Relaxed structures from a DFT study of the reaction O-Ta(NMe2)4* + O → O-Ta(NMe2)3(NMeCH2)* + OH (hydrogen abstraction by a radical; following O-H* + Ta(NMe2)5 → O-Ta(NMe2)4* + HNMe2; the grafted Ta is bonded to one O of the surface) on α-cristobalite SiO2(101) with 4.9 single silanols per nm²

They can include metastable forms and reference structures, such as a clean host or a free molecule. Learned potentials proposed many of the starting structures, and made any amorphous part.

A slab (C8H38N4O64Si32Ta, net moment 1 μB), relaxed in r2SCAN+rVV10 with the first 40 atoms held:
147
Lattice="12.8567 0 0 -2.0524 12.6918 0 0 0 27.5" pbc="T T F"
H 7.08 2.814 6
H 3.353 5.987 6
H -0.375 9.16 6
H 8.755 12.333 6
H 1.73 0.184 6.474
H 10.859 3.357 6.474
H 7.132 6.53 6.474
H 3.405 9.703 6.474
O 5.86 1.102 7.332
O 2.133 4.275 7.332
O 11.262 7.448 7.332
O 7.535 10.621 7.332
Si 6.589 2.542 7.355
Si 2.862 5.715 7.355
Si -0.866 8.888 7.355
Si 8.264 12.061 7.355
Si 2.254 0.294 7.843
O 9.266 0.518 7.774
Si 11.383 3.467 7.843
O 5.539 3.691 7.774
Si 7.656 6.64 7.843
O 1.812 6.864 7.774
Si 3.929 9.813 7.843
O 10.942 10.037 7.774
O 0 2.816 7.898
O 9.129 5.989 7.898
O 5.402 9.162 7.898
O 1.675 12.335 7.898
Si 5.232 0.017 8.345
O 2.383 1.84 8.29
Si 1.505 3.19 8.345
O 11.512 5.013 8.29
Si 10.634 6.363 8.345
O 7.785 8.186 8.29
Si 6.907 9.536 8.345
O 4.058 11.358 8.29
O 7.806 2.577 8.414
O 4.078 5.75 8.414
O 0.351 8.923 8.414
O 9.48 12.096 8.414
Si 9.109 1.723 8.84
O 10.406 2.683 8.863
Si 5.375 4.886 8.859
O 6.678 5.844 8.866
Si 1.652 8.073 8.87
O 2.964 9.011 8.859
Si 10.776 11.237 8.851
O -0.779 12.193 8.864
O 5.301 0.66 9.813
O 1.52 3.826 9.828
O 10.641 6.992 9.832
O 6.912 10.145 9.839
O 8.95 1.139 10.335
O 10.529 10.66 10.337
O 5.177 4.289 10.353
O 1.463 7.605 10.411
O 1.748 11.643 11.127
Si 4.557 0.37 11.213
O -0.023 2.236 11.253
Si 0.84 3.608 11.268
O 9.078 5.416 11.255
Si 9.938 6.79 11.262
O 5.473 8.506 11.331
Si 6.237 9.933 11.283
O 3.53 1.597 11.46
O -0.118 4.866 11.596
O 8.964 8.035 11.588
O 5.223 11.156 11.574
Si 9.376 1.415 11.866
Si 5.578 4.473 11.911
Si 11.047 10.898 11.855
Si 1.869 7.856 11.97
O -0.351 10.28 12.049
O 10.822 0.8 12.226
O 9.485 2.991 12.194
O 7.072 3.927 12.211
O -1.711 12.476 12.188
O 5.625 6.039 12.29
O 3.326 7.211 12.254
O 5.701 0.418 12.37
Si 12.386 1.157 12.383
O 1.988 3.541 12.406
Si 8.618 4.338 12.378
O 11.076 6.759 12.412
Si 4.896 7.47 12.447
O 1.97 9.389 12.447
O 7.402 10.001 12.408
Si 1.15 10.819 12.432
Si 3.285 2.605 12.701
Si -0.411 5.964 12.748
Si 8.734 9.149 12.74
Si 5.006 12.297 12.693
O 8.278 0.666 12.777
O 4.557 3.618 12.842
O 9.991 10.155 12.848
O 0.797 7.023 12.871
O 1.257 11.741 13.706
H 3.082 0.712 13.898
O -0.172 1.781 13.865
O 8.887 4.974 13.863
O 5.2 8.064 13.935
O 2.962 1.71 14.016
H 0.762 1.725 14.126
H 9.817 4.979 14.129
H 6.136 8.213 14.13
O -0.737 5.199 14.157
O 8.397 8.413 14.164
O 4.894 11.598 14.151
H 7.991 12.043 14.246
H -0.345 4.326 14.274
H 8.758 7.528 14.288
H 5.777 1.537 14.587
H 3.288 9.496 15.007
H 2.332 11.654 14.98
C 7.841 11.941 15.323
H 6.434 2.938 15.441
H 1.605 9.617 15.535
H 7.509 10.921 15.522
H 10.369 1.708 15.559
C 5.807 2.046 15.556
N 8.893 0.223 15.789
C 9.344 1.485 15.835
H 4.782 2.354 15.781
C 2.636 9.874 15.793
H 8.797 12.104 15.827
N 2.768 11.345 15.892
Ta 4.935 12.141 15.983
H 8.662 2.281 16.091
H 5.103 9.072 16.15
N 6.331 1.167 16.598
H 2.894 9.413 16.747
H 0.86 11.448 16.801
H 3.876 0.242 16.901
C 1.869 11.846 16.944
H 6.648 9.041 17.007
C 5.599 9.359 17.075
N 5.524 10.795 17.299
C 6.381 1.782 17.905
H 7.037 2.662 17.902
H 5.135 8.805 17.901
H 2.236 11.542 17.927
H 5.381 2.111 18.21
H 7.396 10.893 18.269
C 6.353 11.199 18.423
H 6.343 12.283 18.553
H 6.749 1.079 18.653
H 5.995 10.739 19.351

A slab (C8H38N4O64Si32Ta, net moment 1 μB), relaxed in r2SCAN+rVV10 with the first 40 atoms held:
147
Lattice="12.8567 0 0 -2.0524 12.6918 0 0 0 27.5" pbc="T T F"
H 7.08 2.814 6
H 3.353 5.987 6
H -0.375 9.16 6
H 8.755 12.333 6
H 1.73 0.184 6.474
H 10.859 3.357 6.474
H 7.132 6.53 6.474
H 3.405 9.703 6.474
O 5.86 1.102 7.332
O 2.133 4.275 7.332
O 11.262 7.448 7.332
O 7.535 10.621 7.332
Si 6.589 2.542 7.355
Si 2.862 5.715 7.355
Si -0.866 8.888 7.355
Si 8.264 12.061 7.355
Si 2.254 0.294 7.843
O 9.266 0.518 7.774
Si 11.383 3.467 7.843
O 5.539 3.691 7.774
Si 7.656 6.64 7.843
O 1.812 6.864 7.774
Si 3.929 9.813 7.843
O 10.942 10.037 7.774
O 0 2.816 7.898
O 9.129 5.989 7.898
O 5.402 9.162 7.898
O 1.675 12.335 7.898
Si 5.232 0.017 8.345
O 2.383 1.84 8.29
Si 1.505 3.19 8.345
O 11.512 5.013 8.29
Si 10.634 6.363 8.345
O 7.785 8.186 8.29
Si 6.907 9.536 8.345
O 4.058 11.358 8.29
O 7.806 2.577 8.414
O 4.078 5.75 8.414
O 0.351 8.923 8.414
O 9.48 12.096 8.414
Si 9.108 1.722 8.845
O 10.407 2.68 8.862
Si 5.376 4.888 8.856
O 6.678 5.845 8.865
Si 1.652 8.07 8.863
O 2.958 9.017 8.862
Si 10.778 11.239 8.852
O -0.776 12.194 8.864
O 5.279 0.661 9.818
O 1.518 3.833 9.823
O 10.646 6.997 9.829
O 6.906 10.158 9.832
O 8.938 1.142 10.339
O 5.18 4.284 10.345
O 10.564 10.674 10.35
O 1.465 7.56 10.389
Si 4.577 0.397 11.24
O 0.008 2.215 11.248
O 1.734 11.677 11.18
Si 0.833 3.61 11.259
O 9.116 5.399 11.255
Si 9.951 6.787 11.264
O 5.464 8.527 11.318
Si 6.235 9.952 11.283
O 3.541 1.61 11.524
O -0.151 4.846 11.586
O 8.968 8.025 11.587
O 5.227 11.171 11.588
Si 9.368 1.397 11.876
Si 5.615 4.496 11.891
Si 1.901 7.778 11.94
Si 11.047 10.906 11.879
O -0.341 10.296 12.109
O 10.827 0.781 12.194
O 9.5 2.973 12.21
O 7.095 3.915 12.179
O 5.7 6.063 12.238
O 3.361 7.152 12.21
O -1.699 12.478 12.237
O 5.706 0.416 12.396
Si 12.38 1.159 12.386
O 1.992 3.591 12.389
Si 8.639 4.325 12.379
O 11.099 6.78 12.405
Si 4.926 7.468 12.428
O 2.004 9.332 12.375
O 7.413 10 12.394
Si 1.191 10.733 12.393
Si 3.298 2.686 12.706
Si -0.413 5.948 12.746
Si 8.732 9.138 12.741
O 8.279 0.653 12.793
O 4.572 3.683 12.836
O 9.998 10.139 12.848
Si 5.005 12.273 12.76
O 0.828 6.976 12.856
O 1.333 11.602 13.751
O -0.213 1.823 13.856
O 8.882 4.976 13.857
O 5.182 8.039 13.923
H 3.135 0.915 14.049
H 0.711 1.794 14.147
O 2.945 1.871 14.076
H 9.799 4.953 14.164
O -0.747 5.191 14.153
H 6.098 8.223 14.168
O 8.393 8.408 14.161
O 4.841 11.567 14.182
H -0.382 4.308 14.276
H 8.745 7.522 14.299
H 7.865 12.072 14.253
H 2.018 11.473 14.494
H 5.935 1.721 14.596
H 3.515 9.467 14.943
H 1.763 9.468 15.213
H 7.179 10.847 15.325
C 7.606 11.851 15.29
C 5.831 2.172 15.588
H 6.53 3.016 15.639
H 4.809 2.554 15.666
C 2.733 9.734 15.654
N 8.704 0.148 15.806
H 10.287 1.535 15.823
H 8.521 11.855 15.889
C 9.239 1.351 16.031
N 2.794 11.164 15.971
Ta 4.685 12.151 16.068
H 8.61 2.151 16.396
H 0.718 11.28 16.352
H 2.851 9.101 16.544
N 6.107 1.201 16.64
C 1.674 11.538 16.829
H 1.682 12.613 17.017
N 5.269 11.181 17.714
H 1.688 11.024 17.802
H 7.179 12.065 17.942
C 5.974 1.754 17.972
H 4.954 2.122 18.136
H 6.658 2.601 18.11
H 3.465 10.151 18.096
H 7.152 10.299 18.144
H 4.925 9.173 18.309
C 6.598 11.231 18.32
C 4.493 10.175 18.432
H 6.2 0.995 18.72
H 6.501 11.346 19.407
H 4.496 10.4 19.506

A slab (C8H38N4O64Si32Ta, net moment 1 μB), relaxed in r2SCAN+rVV10 with the first 40 atoms held:
147
Lattice="12.8567 0 0 -2.0524 12.6918 0 0 0 27.5" pbc="T T F"
H 7.08 2.814 6
H 3.353 5.987 6
H -0.375 9.16 6
H 8.755 12.333 6
H 1.73 0.184 6.474
H 10.859 3.357 6.474
H 7.132 6.53 6.474
H 3.405 9.703 6.474
O 5.86 1.102 7.332
O 2.133 4.275 7.332
O 11.262 7.448 7.332
O 7.535 10.621 7.332
Si 6.589 2.542 7.355
Si 2.862 5.715 7.355
Si -0.866 8.888 7.355
Si 8.264 12.061 7.355
Si 2.254 0.294 7.843
O 9.266 0.518 7.774
Si 11.383 3.467 7.843
O 5.539 3.691 7.774
Si 7.656 6.64 7.843
O 1.812 6.864 7.774
Si 3.929 9.813 7.843
O 10.942 10.037 7.774
O 0 2.816 7.898
O 9.129 5.989 7.898
O 5.402 9.162 7.898
O 1.675 12.335 7.898
Si 5.232 0.017 8.345
O 2.383 1.84 8.29
Si 1.505 3.19 8.345
O 11.512 5.013 8.29
Si 10.634 6.363 8.345
O 7.785 8.186 8.29
Si 6.907 9.536 8.345
O 4.058 11.358 8.29
O 7.806 2.577 8.414
O 4.078 5.75 8.414
O 0.351 8.923 8.414
O 9.48 12.096 8.414
Si 9.109 1.723 8.84
Si 10.776 11.237 8.85
O 10.405 2.683 8.863
Si 5.375 4.886 8.859
O 6.678 5.845 8.866
Si 1.652 8.073 8.87
O 2.964 9.011 8.859
O -0.779 12.193 8.864
O 5.302 0.663 9.812
O 1.522 3.827 9.828
O 10.638 6.996 9.832
O 6.913 10.148 9.837
O 8.949 1.133 10.332
O 10.53 10.658 10.336
O 5.18 4.285 10.351
O 1.463 7.604 10.41
O 1.751 11.649 11.129
Si 4.56 0.376 11.214
O -0.023 2.241 11.256
Si 0.844 3.611 11.27
O 9.083 5.42 11.258
Si 9.94 6.795 11.265
O 5.471 8.518 11.332
Si 6.239 9.943 11.283
O 3.533 1.603 11.459
O -0.112 4.87 11.597
O 8.967 8.038 11.602
O 5.231 11.17 11.574
Si 9.377 1.41 11.862
Si 5.582 4.476 11.909
Si 11.053 10.9 11.851
Si 1.873 7.857 11.968
O -0.346 10.281 12.044
O 10.824 0.798 12.221
O 9.488 2.988 12.185
O 7.076 3.928 12.21
O 3.329 7.21 12.249
O -1.705 12.479 12.177
O 5.631 6.044 12.274
O 5.702 0.427 12.372
Si 12.387 1.154 12.377
O 1.99 3.543 12.409
Si 8.623 4.336 12.374
O 11.08 6.763 12.413
Si 4.899 7.473 12.441
O 1.976 9.391 12.443
O 7.405 10.008 12.407
Si 1.155 10.82 12.43
Si 3.29 2.609 12.701
Si -0.405 5.969 12.748
Si 8.737 9.162 12.744
Si 5.006 12.304 12.7
O 8.271 0.684 12.782
O 4.56 3.625 12.843
O 10 10.159 12.848
O 0.802 7.028 12.873
O 1.258 11.738 13.709
H 3.091 0.716 13.9
O -0.175 1.768 13.866
O 8.896 4.953 13.866
O 5.201 8.057 13.933
O 2.971 1.714 14.018
H 0.76 1.715 14.126
H 9.831 4.984 14.117
H 6.135 8.217 14.128
O -0.736 5.204 14.157
O 8.396 8.442 14.177
O 4.879 11.601 14.152
H -0.331 4.339 14.281
H 8.784 7.573 14.326
H 5.749 1.599 14.684
H 8.585 2.161 14.979
H 3.274 9.469 14.995
H 2.311 11.622 14.985
H 8.78 12.509 15.082
H 7.642 11.038 15.309
C 7.815 12.107 15.37
H 10.236 1.813 15.507
H 1.59 9.576 15.524
H 6.348 2.971 15.628
N 8.876 0.214 15.745
C 9.181 1.648 15.736
C 5.749 2.054 15.682
C 2.62 9.836 15.786
H 4.711 2.318 15.907
N 2.744 11.307 15.897
Ta 4.891 12.13 15.992
H 5.082 9.089 16.104
N 6.292 1.135 16.676
H 8.953 2.089 16.708
H 2.881 9.366 16.734
H 0.831 11.384 16.8
H 3.827 0.19 16.905
H 6.653 9.005 16.905
C 1.834 11.795 16.947
C 5.617 9.352 17.014
N 5.597 10.789 17.252
H 5.165 8.803 17.85
H 2.2 11.496 17.933
C 6.323 1.677 18.015
H 6.933 2.588 18.059
H 7.492 10.763 18.181
H 5.311 1.937 18.349
C 6.48 11.15 18.35
H 6.549 12.234 18.454
H 6.733 0.949 18.718
H 6.11 10.736 19.295
